We ran r2SCAN+rVV10 on monoclinic Cl$_9$K$_2$O$_2$Pr$_4$ (space group P2$_1$/m) and found that its energy separation between the spin-up and spin-down valence band maxima is 4.47 eV and its fully spin-polarised energy range at the bottom of the conduction band is 0.00 eV. We ran r²SCAN on CdH2Se2O8 (space group P21/c) and found that its EFG V$_{zz}$ (Cd) is -2.23 ×10²¹ V/m² and its (V$_{xx}$ − V$_{yy}$)/V$_{zz}$ at the Cd site is 0.87.